Computed values

crystal, system, method, remark, net N growth per cycle (100 °C) [atoms/nm²], net Ti growth per cycle (100 °C) [atoms/nm²], net N growth per cycle (200 °C) [atoms/nm²], net Ti growth per cycle (200 °C) [atoms/nm²], net N growth per cycle (300 °C) [atoms/nm²], net Ti growth per cycle (300 °C) [atoms/nm²]
"thermal ALD of TiN on N/Ti-terminated TiN(100) from Ti(N(CH3)2)2Cl2, then H2, then NH3", "doses: 10 Pa for 2 s then 100 Pa for 10 s then 100 Pa for 10 s, with 5 s purges", a mean-field microkinetic model on rev-vdW-DF2 (worse than guessing on published processes), "this model missed its lab check; the model lacks some of a nitride's states, so a lack of growth may be false; growth from the precursor alone may be false; the model has no sink for the precursor's carbon, so any that stays limits growth; no growth of TiN; that may be false, as this functional puts deposition too far uphill", 0.00, 0.00, 0.00, 0.00, 0.00, 0.00